Relaxed structures from a DFT study of HCOOH adsorbed on fluorinated bixbyite Y2O3(111), with 3.1 bridging F per nm²

They can include metastable forms and reference structures, such as a clean host or a free molecule. Learned potentials proposed many of the starting structures, and made any amorphous part.

A slab (CF12H2O68Y48), relaxed in r2SCAN+rVV10 with the first 43 atoms held:
131
Lattice="14.9658 0 0 -7.4829 12.9608 0 0 0 26" pbc="T T F"
F 4.047 0.017 5.001
F 12.923 3.493 5
F 5.474 9.456 5.006
F 0.049 6.609 5.212
F -1.782 9.61 5.212
F 1.732 9.696 5.212
O 3.622 6.319 5.573
O -3.82 6.661 5.574
O 0.197 12.935 5.573
O 10.936 0.109 5.799
O 9.258 3.16 5.781
O 2.113 3.43 5.799
O 5.593 3.358 5.781
O 7.597 6.435 5.781
O 9.4 9.412 5.8
Y -1.974 5.538 6.064
Y 3.67 8.479 6.064
Y -1.698 11.896 6.064
Y 3.773 2.04 6.223
Y 7.346 2.067 6.154
Y 11.31 2.242 6.223
Y 9.499 5.325 6.154
Y 5.602 5.561 6.154
Y 7.366 8.671 6.223
Y 0 8.637 6.348
Y 1.764 5.469 6.401
Y -3.626 8.694 6.401
Y 1.86 11.75 6.401
Y 0.272 2.369 6.498
Y -5.563 11.536 6.499
Y 5.291 12.004 6.497
O 1.866 0.789 6.745
O 13.347 1.215 6.743
O 7.237 10.947 6.746
O 5.519 0.789 7.097
O 11.52 4.381 7.097
O -0.263 4.499 7.071
O 5.409 7.783 7.095
O 3.713 10.479 7.072
O -3.451 10.934 7.072
O -1.658 7.551 7.281
O 1.77 7.746 7.28
O -0.112 10.617 7.281
O 7.585 2.322 8.296
O 5.708 5.232 8.295
O 9.17 5.407 8.3
O 11.044 1.951 8.46
O 3.65 2.419 8.457
O 7.755 8.588 8.461
O 2.037 5.14 8.611
O -4.037 8.623 8.618
O 2.008 12.152 8.619
O 0.251 2.141 8.719
O -5.748 11.667 8.722
O 5.49 12.101 8.724
Y 2.119 0.93 9.097
Y 13.1 1.364 9.09
Y 7.229 10.66 9.099
Y 5.633 1.338 9.182
Y 10.996 4.216 9.189
Y 5.821 7.412 9.187
Y 0.007 4.322 9.3
Y 7.486 4.321 9.347
Y -3.737 10.793 9.304
Y 3.721 10.793 9.319
Y 9.152 1.233 9.45
Y 3.978 4.42 9.445
Y 1.879 7.265 9.499
Y 9.328 7.309 9.452
Y -2.115 7.703 9.509
Y 0.26 10.947 9.509
O -0.252 6.487 9.878
O 1.969 9.485 9.867
O -1.727 9.931 9.884
O 4.032 0.009 9.998
O 12.945 3.482 9.994
O 5.471 9.469 10
O 7.211 0.078 10.159
O 11.311 6.219 10.172
O 3.938 6.667 10.157
O 5.795 3.223 10.368
O 9.284 3.401 10.374
O 7.381 6.333 10.372
O 13.195 0.879 11.326
O 1.652 1.088 11.329
O 7.606 10.984 11.33
O 9.569 0.843 11.541
O 0.279 4.15 11.53
O 3.45 4.232 11.531
O 9.44 7.852 11.537
O -4.011 10.64 11.538
O 3.711 11.113 11.577
O 1.647 7.372 11.801
O -1.853 7.849 11.85
O 0.262 10.71 11.825
Y -0.253 6.271 12.108
Y 2.156 9.524 12.145
Y -1.892 10.062 12.103
Y -1.746 3.177 12.198
Y 5.61 9.853 12.206
Y -3.865 12.894 12.204
Y -7.476 12.955 12.258
Y 7.579 0 12.371
Y 3.658 6.369 12.395
Y -3.771 6.609 12.407
Y 11.342 0.183 12.524
Y 9.372 3.079 12.524
Y 5.457 3.312 12.517
Y 7.623 6.577 12.522
Y 1.97 3.085 12.552
Y 9.179 9.708 12.554
O -2.098 5.213 12.807
O 4.044 8.501 12.784
O -1.919 12.184 12.815
O 7.369 2.211 12.875
O 9.384 5.285 12.886
O 5.71 5.471 12.884
O 11.37 2.329 13.048
O 3.81 1.956 13.061
O 7.28 8.682 13.06
F -0.052 2.03 13.398
F 5.747 11.906 13.403
F -5.695 11.987 13.402
F 2.029 5.137 13.617
F -4.048 8.616 13.631
F 2.002 12.339 13.804
O 1.252 9.281 14.378
H 1.784 11.53 14.991
C 1.256 9.756 15.509
O 1.574 10.97 15.824
H 0.972 9.154 16.379

A slab (CF12H2O68Y48), relaxed in r2SCAN+rVV10 with the first 43 atoms held:
131
Lattice="14.9658 0 0 -7.4829 12.9608 0 0 0 26" pbc="T T F"
F 4.047 0.017 5.001
F 12.923 3.493 5
F 5.474 9.456 5.006
F 0.049 6.609 5.212
F -1.782 9.61 5.212
F 1.732 9.696 5.212
O 3.622 6.319 5.573
O -3.82 6.661 5.574
O 0.197 12.935 5.573
O 10.936 0.109 5.799
O 9.258 3.16 5.781
O 2.113 3.43 5.799
O 5.593 3.358 5.781
O 7.597 6.435 5.781
O 9.4 9.412 5.8
Y -1.974 5.538 6.064
Y 3.67 8.479 6.064
Y -1.698 11.896 6.064
Y 3.773 2.04 6.223
Y 7.346 2.067 6.154
Y 11.31 2.242 6.223
Y 9.499 5.325 6.154
Y 5.602 5.561 6.154
Y 7.366 8.671 6.223
Y 0 8.637 6.348
Y 1.764 5.469 6.401
Y -3.626 8.694 6.401
Y 1.86 11.75 6.401
Y 0.272 2.369 6.498
Y -5.563 11.536 6.499
Y 5.291 12.004 6.497
O 1.866 0.789 6.745
O 13.347 1.215 6.743
O 7.237 10.947 6.746
O 5.519 0.789 7.097
O 11.52 4.381 7.097
O -0.263 4.499 7.071
O 5.409 7.783 7.095
O 3.713 10.479 7.072
O -3.451 10.934 7.072
O -1.658 7.551 7.281
O 1.77 7.746 7.28
O -0.112 10.617 7.281
O 7.572 2.324 8.301
O 5.667 5.224 8.313
O 9.159 5.404 8.296
O 11.032 1.947 8.456
O 3.649 2.425 8.477
O 7.754 8.583 8.458
O 2.042 5.145 8.633
O -4.036 8.613 8.611
O 1.998 12.158 8.611
O 0.25 2.139 8.723
O -5.746 11.669 8.72
O 5.503 12.101 8.711
Y 2.113 0.938 9.103
Y 13.092 1.364 9.091
Y 7.232 10.657 9.098
Y 5.637 1.351 9.19
Y 10.983 4.212 9.183
Y 5.814 7.405 9.189
Y -0.001 4.326 9.299
Y 7.47 4.322 9.349
Y -3.735 10.773 9.277
Y 3.736 10.809 9.293
Y 9.328 7.306 9.449
Y 9.143 1.232 9.456
Y 3.962 4.411 9.528
Y 1.868 7.291 9.51
Y -2.103 7.683 9.515
Y 0.24 10.95 9.502
O -0.232 6.485 9.887
O 1.982 9.529 9.866
O -1.738 9.913 9.876
O 12.929 3.482 9.975
O 5.477 9.457 9.994
O -3.45 12.958 9.977
O 7.204 0.067 10.17
O 11.308 6.214 10.17
O 3.92 6.666 10.199
O 5.788 3.231 10.405
O 9.271 3.404 10.37
O 7.386 6.34 10.362
O 13.179 0.867 11.309
O 7.61 10.995 11.325
O 1.694 1.104 11.375
O 9.553 0.85 11.544
O 0.24 4.128 11.517
O 9.448 7.862 11.537
O -4.029 10.639 11.507
O 3.773 11.136 11.508
O 3.468 4.21 11.675
O 1.625 7.507 11.794
O -1.839 7.828 11.845
O 0.215 10.662 11.828
Y -0.206 6.249 12.144
Y 2.181 9.656 12.108
Y -1.919 10.023 12.104
Y -3.883 12.796 12.133
Y -1.793 3.174 12.186
Y 5.619 9.865 12.2
Y -0.008 0.014 12.263
Y 3.617 6.441 12.41
Y -3.749 6.607 12.402
Y 0.106 12.93 12.394
Y 11.308 0.154 12.544
Y 9.369 3.078 12.521
Y 7.651 6.608 12.511
Y 1.854 3.132 12.645
Y 5.529 3.424 12.604
Y 9.17 9.718 12.554
O -2.093 5.216 12.807
O 4.01 8.569 12.824
O -1.941 12.163 12.796
O 7.38 2.208 12.878
O 9.39 5.29 12.879
O 5.721 5.576 12.853
O 11.346 2.309 13.055
O 7.287 8.702 13.063
O 3.901 1.838 13.2
F -0.174 2.025 13.354
F 1.715 5.394 13.45
F 5.75 11.901 13.396
F -5.688 11.968 13.387
F -3.974 8.681 13.576
F 2.014 12.021 13.551
C 3.647 2.147 14.568
O 2.457 2.667 14.744
O 4.716 3.161 14.859
H 3.89 1.278 15.202
H 4.313 3.784 15.472

A slab (CF12H2O68Y48), relaxed in r2SCAN+rVV10 with the first 43 atoms held:
131
Lattice="14.9658 0 0 -7.4829 12.9608 0 0 0 26" pbc="T T F"
F 4.047 0.017 5.001
F 12.923 3.493 5
F 5.474 9.456 5.006
F 0.049 6.609 5.212
F -1.782 9.61 5.212
F 1.732 9.696 5.212
O 3.622 6.319 5.573
O -3.82 6.661 5.574
O 0.197 12.935 5.573
O 10.936 0.109 5.799
O 9.258 3.16 5.781
O 2.113 3.43 5.799
O 5.593 3.358 5.781
O 7.597 6.435 5.781
O 9.4 9.412 5.8
Y -1.974 5.538 6.064
Y 3.67 8.479 6.064
Y -1.698 11.896 6.064
Y 3.773 2.04 6.223
Y 7.346 2.067 6.154
Y 11.31 2.242 6.223
Y 9.499 5.325 6.154
Y 5.602 5.561 6.154
Y 7.366 8.671 6.223
Y 0 8.637 6.348
Y 1.764 5.469 6.401
Y -3.626 8.694 6.401
Y 1.86 11.75 6.401
Y 0.272 2.369 6.498
Y -5.563 11.536 6.499
Y 5.291 12.004 6.497
O 1.866 0.789 6.745
O 13.347 1.215 6.743
O 7.237 10.947 6.746
O 5.519 0.789 7.097
O 11.52 4.381 7.097
O -0.263 4.499 7.071
O 5.409 7.783 7.095
O 3.713 10.479 7.072
O -3.451 10.934 7.072
O -1.658 7.551 7.281
O 1.77 7.746 7.28
O -0.112 10.617 7.281
O 7.583 2.316 8.293
O 5.719 5.223 8.287
O 9.167 5.4 8.292
O 11.05 1.952 8.455
O 3.656 2.406 8.456
O 7.753 8.594 8.457
O 2.042 5.127 8.609
O -4.043 8.63 8.616
O 1.997 12.145 8.621
O 0.255 2.148 8.727
O -5.741 11.665 8.73
O 5.482 12.101 8.73
Y 2.111 0.933 9.076
Y 13.101 1.367 9.099
Y 7.222 10.661 9.104
Y 5.644 1.336 9.181
Y 11 4.219 9.187
Y 5.829 7.409 9.182
Y 0.007 4.345 9.328
Y 7.491 4.321 9.344
Y -3.721 10.773 9.318
Y 3.706 10.79 9.338
Y 9.162 1.238 9.42
Y 3.988 4.413 9.438
Y 9.325 7.307 9.436
Y 1.898 7.245 9.488
Y -2.12 7.695 9.502
Y 0.239 10.941 9.519
O -0.25 6.51 9.891
O 1.943 9.477 9.902
O -1.724 9.917 9.886
O 4.035 0.009 10.013
O -2.014 3.49 10.003
O 5.461 9.465 10.006
O 3.974 6.641 10.139
O 7.211 0.082 10.19
O 11.289 6.213 10.157
O 5.807 3.212 10.366
O 9.286 3.403 10.366
O 7.385 6.329 10.363
O 13.191 0.883 11.327
O 1.652 1.071 11.333
O 7.599 10.992 11.331
O 9.604 0.869 11.5
O 3.469 4.203 11.522
O 9.425 7.873 11.507
O 0.295 4.196 11.571
O -3.962 10.675 11.602
O 3.678 11.095 11.589
O 1.729 7.286 11.712
O -1.931 7.845 11.795
O 0.233 10.747 11.839
Y -3.989 12.928 12.144
Y -1.737 3.213 12.211
Y -0.252 6.382 12.17
Y 2.083 9.446 12.159
Y 5.567 9.844 12.213
Y -1.873 9.975 12.188
Y 7.451 12.957 12.264
Y 7.753 0.015 12.369
Y 3.683 6.348 12.385
Y -3.791 6.608 12.398
Y 9.389 3.096 12.518
Y 5.472 3.29 12.51
Y 7.621 6.579 12.511
Y 11.327 0.166 12.559
Y 1.972 3.118 12.571
Y 9.16 9.701 12.556
O -2.092 5.248 12.813
O 4 8.497 12.806
O 7.394 2.188 12.882
O 9.375 5.287 12.873
O 5.738 5.442 12.869
O 11.374 2.34 13.043
O 7.259 8.681 13.049
O -1.927 12.274 13.048
O 3.816 1.923 13.059
F -0.047 2.037 13.394
F 5.736 11.901 13.406
F -5.719 12.002 13.403
F -4.152 8.55 13.645
F 2.17 5.091 13.676
F 2.011 12.38 13.725
O 0.382 8.333 13.767
H -1.975 12.367 14.006
O -1.273 9.67 14.454
C -0.306 8.917 14.666
H -0.011 8.739 15.715
